Computed values

Compound  Symmetry  System  Method  Work function [eV]
Sc6BiSe3 (1 0 0)  #11  10.0 Å thick film  r2SCAN+rVV10  3.1